Calculations on ordered AgSn0.5Ge0.5SiP3 (space group P1) (ordered P1 structure with 57% unlike-atom pairs) with PET-MAD-S 1.6 (machine-learned potential) yield an energy of formation of -0.1 eV/atom.
With r²SCAN+rVV10, we obtain for Zr4CdC2As (space group P-6m2) (remark: doubtful: it includes the strain energy of another functional's geometry) an energy of formation of -0.9 eV/atom.